Calculated properties

## rhombohedral Sr3MoO6 [R-3], (21-34) facet
band alignment (HSE06, as a correction to r2SCAN+rVV10) results
remark: about 0.5 eV more on a face of like energy
HSE06 CBO vs. CdTe at the lowest-energy facet: 2.37 eV